Q: What does DFT (LDA) give for ordered Al0.25In0.75N [P-43m]?
A: The birefringence n∥ − n⊥ relative to the optic axis is 0.000.